Simulation summary

Calculations on BrCa<sub>4</sub>ClH<sub>6</sub> (#12) (-3% uniaxial strain along [010]) with DFT (r2SCAN) (remark: doubtful) yield an average electron effective mass of 0.66 m_0.

With DFT (PBEsol), we obtain for Ba2CdN2 (I4/mmm) (+1% uniaxial strain along [110], other dimensions held) a strain energy per atom of 0.553 meV atom⁻¹ and a uniaxial stress (+ tensile, − compressive) of 0.880 GPa.

Calculations on InAlPAs (Pmm2) (at 3 GPa) with GLLB-SC yield a calculated E<sub>gap</sub> of 2.01 eV.

Calculations on Cr6FePt5 (Immm) with PET-OMat-S (machine-learned potential) yield a bulk modulus B of 208 GPa.

Calculations on Nb2S2SeTe (Pm) with PET-OMAD-S (machine-learned potential) (remark: doubtful: it includes the strain energy of another functional's geometry) yield a heat of formation of -0.89 eV per atom.

With HISS, we obtain for Co<sub>3</sub>Si<sub>4</sub>W (#146) an electronic density of states near the Fermi level (within about 0.2 eV) of 0.221 states/eV per atom.

With MGGAC, we obtain for Rb2CuNiCl6 (P-3m1) a magnetic moment per atom of 0.30 μB per atom.

With SevenNet-l3i5 (machine-learned potential), we obtain for Co<sub>4</sub>PbSc<sub>5</sub> (#123) a bulk modulus B of 103 GPa.